Calculated properties

## baddeleyite-type hafnium(IV) oxide, pair made of lutetium on the hafnium site and tin on the hafnium site, charge 0, spin 1/2, about C1 symmetry, nucleus: Hf with 7 O at 2.00 to 2.32 Å, 2.15 Å from the atom with the most spin
HSE06 results
remark: the isotropic part lacks core polarization
isotropic hyperfine coupling constant of ¹⁷⁷Hf: -25.1 MHz
¹⁷⁷Hf dipolar HFC A_dip (A∥ = A_iso + 2A_dip): 1.11 MHz